{"compound": "ZrCl2Br⁺ formation from gas-phase ZrCl2Br2 (e⁻ + ZrCl2Br2 → ZrCl2Br⁺ + Br + 2e⁻)", "method": "PBE0-D3(BJ)//ωB97X-D3(BJ)", "remark": "not checked against measurements", "thermochemical threshold at 0 K [eV]": 11.95}
{"compound": "gas-phase dipolar dissociation e⁻ + ZnCl2(NH3) → ZnCl2⁻ + NH3⁺ + e⁻", "method": "r²SCAN-D4//ωB97X-D3(BJ)", "remark": "not checked against measurements", "thermochemical threshold at 0 K [eV]": 9.62}